Computed values

tetragonal Rh₂Ca₅Sb in I4/mcm
functional: DFT (r2SCAN)
density of states at the Fermi level: 0.44 per eV per atom

hexagonal Zn₃Ir₂Ti₃ in P6̄2m
functional: DFT (r2SCAN)
density of states at the Fermi level: 0.56 per eV per atom

NaCl-type cerium antimonide
functional: r²SCAN+rVV10
density of states at the Fermi level: 0.45 per eV per atom

tetragonal Zn₂Ni₉Cr in P4/mmm
functional: DFT (r2SCAN)
density of states at the Fermi level: 0.70 per eV per atom

tetragonal Zn₄Ni₁₅Ti in P4/mmm
functional: DFT (r2SCAN)
density of states at the Fermi level: 0.61 per eV per atom

Ba7Au4O in C2/m
functional: DFT (r2SCAN)
density of states at the Fermi level: 0.73 per eV per atom

rhombohedral Al₄Pt₂Ru in R3̄m
functional: DFT (r2SCAN)
density of states at the Fermi level: 0.24 per eV per atom

tetragonal In₂ZnMgSr in I4mm
functional: DFT (r2SCAN)
density of states at the Fermi level: 0.41 per eV per atom

tetragonal Ni₁₅NbSb₄ in P4/mmm
functional: DFT (r2SCAN)
density of states at the Fermi level: 0.71 per eV per atom

monoclinic InZnSr in C2/m
functional: DFT (r2SCAN)
density of states at the Fermi level: 0.51 per eV per atom

Ni2Pd in Fd-3m
functional: DFT (r2SCAN)
density of states at the Fermi level: 1.39 per eV per atom

tetragonal Co₉CaSi₄ in I4/mcm
functional: DFT (r2SCAN)
density of states at the Fermi level: 0.37 per eV per atom

tetragonal Au₂CaBa₂ in P4/mbm
functional: DFT (r2SCAN)
density of states at the Fermi level: 0.73 per eV per atom

orthorhombic Rh₅NiMg₆ in Immm
functional: DFT (r2SCAN)
density of states at the Fermi level: 0.44 per eV per atom

Sc8SnS4 in I4/m
functional: DFT (r2SCAN)
density of states at the Fermi level: 0.42 per eV per atom

orthorhombic IrNiCrV in Pmmm
functional: DFT (r2SCAN)
density of states at the Fermi level: 0.79 per eV per atom